Simulation summary

r2SCAN+rVV10 gives amorphous Hf55Zr26Ti19 oxide (remark: a learned potential made the glass; this method failed its lab check; its conductivities tend to be low) a Allen-Feldman thermal conductivity at 300 K of 0.903 W/(m K) and a thermal diffusivity at 300 K of 0.350 mm²/s. r2SCAN+rVV10 predicts that amorphous Se37Ge35As28 (remark: a learned potential made the glass; this method failed its lab check; its conductivities tend to be low) has a Allen-Feldman thermal conductivity at 300 K of 0.182 W/(m K) and a thermal diffusivity at 300 K of 0.122 mm²/s. r2SCAN+rVV10 predicts that amorphous La2O3–TeO2 (36.1 mol% La2O3, 63.9 mol% TeO2) (remark: a learned potential made the glass; this method failed its lab check; its conductivities tend to be low) has a Allen-Feldman thermal conductivity at 300 K of 0.532 W/(m K) and a thermal diffusivity at 300 K of 0.266 mm²/s. r2SCAN+rVV10 gives amorphous Se36As22S22Ga20 (remark: a learned potential made the glass; this method failed its lab check; its conductivities tend to be low) a Allen-Feldman thermal conductivity at 300 K of 0.189 W/(m K) and a thermal diffusivity at 300 K of 0.130 mm²/s. r2SCAN+rVV10 gives amorphous Zr66Si15Al10Ti9 oxide (remark: a learned potential made the glass; this method failed its lab check; its conductivities tend to be low) a Allen-Feldman thermal conductivity at 300 K of 0.965 W/(m K) and a thermal diffusivity at 300 K of 0.402 mm²/s. r2SCAN+rVV10 predicts that an amorphous solid of 33.9% Na2O, 66.1% SiO2 by moles (remark: a learned potential made the glass; this method failed its lab check; its conductivities tend to be low) has a Allen-Feldman thermal conductivity at 300 K of 0.725 W/(m K) and a thermal diffusivity at 300 K of 0.355 mm²/s. r2SCAN+rVV10 predicts that amorphous B59H27N14 (2.428 g/cm3) (remark: a learned potential made the glass; the glass is under strong stress; the alloy has partly unmixed; this method failed its lab check; its conductivities tend to be low) has a Allen-Feldman thermal conductivity at 300 K of 1.50 W/(m K) and a thermal diffusivity at 300 K of 0.588 mm²/s. r2SCAN+rVV10 predicts that amorphous Si60N40 at 2.742 g/cm³ (remark: a learned potential made the glass; this method failed its lab check; its conductivities tend to be low) has a Allen-Feldman thermal conductivity at 300 K of 1.06 W/(m K) and a thermal diffusivity at 300 K of 0.549 mm²/s. r2SCAN+rVV10 gives amorphous Zn46In26Zr15Ga13 oxide (remark: a learned potential made the glass; this method failed its lab check; its conductivities tend to be low) a Allen-Feldman thermal conductivity at 300 K of 0.829 W/(m K) and a thermal diffusivity at 300 K of 0.318 mm²/s. r2SCAN+rVV10 gives amorphous Ta2O5–Y2O3–HfO2 (55.2 mol% Ta2O5, 35.2 mol% Y2O3, 9.5 mol% HfO2) (remark: a learned potential made the glass; this method failed its lab check; its conductivities tend to be low) a Allen-Feldman thermal conductivity at 300 K of 0.757 W/(m K) and a thermal diffusivity at 300 K of 0.326 mm²/s. r2SCAN+rVV10 predicts that amorphous Nb2O5–La2O3 (68 mol% Nb2O5, 32 mol% La2O3) (remark: a learned potential made the glass; this method failed its lab check; its conductivities tend to be low) has a Allen-Feldman thermal conductivity at 300 K of 0.684 W/(m K) and a thermal diffusivity at 300 K of 0.320 mm²/s. r2SCAN+rVV10 predicts that amorphous ZnO-In2O3-SnO2 (molar ratio 74.3:14.3:11.4) (remark: a learned potential made the glass; this method failed its lab check; its conductivities tend to be low) has a Allen-Feldman thermal conductivity at 300 K of 0.805 W/(m K) and a thermal diffusivity at 300 K of 0.301 mm²/s. r2SCAN+rVV10 gives amorphous Si68Mg32 oxynitride with 48% N (remark: a learned potential made the glass; this method failed its lab check; its conductivities tend to be low) a Allen-Feldman thermal conductivity at 300 K of 1.20 W/(m K) and a thermal diffusivity at 300 K of 0.547 mm²/s. r2SCAN+rVV10 predicts that amorphous ZrO2-TiO2 (molar ratio 67:33) (remark: a learned potential made the glass; this method failed its lab check; its conductivities tend to be low) has a Allen-Feldman thermal conductivity at 300 K of 1.08 W/(m K) and a thermal diffusivity at 300 K of 0.420 mm²/s. r2SCAN+rVV10 predicts that amorphous Ga2O3–SiO2 (53.8 mol% Ga2O3, 46.2 mol% SiO2) (remark: a learned potential made the glass; this method failed its lab check; its conductivities tend to be low) has a Allen-Feldman thermal conductivity at 300 K of 0.709 W/(m K) and a thermal diffusivity at 300 K of 0.318 mm²/s. r2SCAN+rVV10 predicts that amorphous Ge35Te34S31 (remark: a learned potential made the glass; this method failed its lab check; its conductivities tend to be low) has a Allen-Feldman thermal conductivity at 300 K of 0.146 W/(m K) and a thermal diffusivity at 300 K of 0.114 mm²/s. r2SCAN+rVV10 gives amorphous Al0.83Hf0.17ON0.39 (remark: a learned potential made the glass; this method failed its lab check; its conductivities tend to be low) a Allen-Feldman thermal conductivity at 300 K of 1.15 W/(m K) and a thermal diffusivity at 300 K of 0.470 mm²/s. r2SCAN+rVV10 gives amorphous Al2O3–BaO–HfO2 (52.7 mol% Al2O3, 26 mol% BaO, 21.4 mol% HfO2) (remark: a learned potential made the glass; this method failed its lab check; its conductivities tend to be low) a Allen-Feldman thermal conductivity at 300 K of 0.782 W/(m K) and a thermal diffusivity at 300 K of 0.369 mm²/s. r2SCAN+rVV10 predicts that amorphous Ge48Se38Te14 (remark: a learned potential made the glass; this method failed its lab check; its conductivities tend to be low) has a Allen-Feldman thermal conductivity at 300 K of 0.186 W/(m K) and a thermal diffusivity at 300 K of 0.130 mm²/s. r2SCAN+rVV10 predicts that amorphous Al2O3–SiO2–Y2O3 (42.9 mol% Al2O3, 49.6 mol% SiO2, 7.5 mol% Y2O3) (remark: a learned potential made the glass; this method failed its lab check; its conductivities tend to be low) has a Allen-Feldman thermal conductivity at 300 K of 1.09 W/(m K) and a thermal diffusivity at 300 K of 0.507 mm²/s. r2SCAN+rVV10 gives amorphous ZrO2-SiO2-TiO2 (molar ratio 58:23:19) (remark: a learned potential made the glass; this method failed its lab check; its conductivities tend to be low) a Allen-Feldman thermal conductivity at 300 K of 0.915 W/(m K) and a thermal diffusivity at 300 K of 0.389 mm²/s. r2SCAN+rVV10 predicts that amorphous Se47Ge21S20Te12 (remark: a learned potential made the glass; this method failed its lab check; its conductivities tend to be low) has a Allen-Feldman thermal conductivity at 300 K of 0.129 W/(m K) and a thermal diffusivity at 300 K of 0.102 mm²/s. r2SCAN+rVV10 gives amorphous Ga63Zn32Mg5 oxide (remark: a learned potential made the glass; this method failed its lab check; its conductivities tend to be low) a Allen-Feldman thermal conductivity at 300 K of 0.822 W/(m K) and a thermal diffusivity at 300 K of 0.319 mm²/s. r2SCAN+rVV10 predicts that amorphous ZrO2–Al2O3–Ta2O5 (85.7 mol% ZrO2, 8.6 mol% Al2O3, 5.7 mol% Ta2O5) (remark: a learned potential made the glass; this method failed its lab check; its conductivities tend to be low) has a Allen-Feldman thermal conductivity at 300 K of 1.00 W/(m K) and a thermal diffusivity at 300 K of 0.403 mm²/s.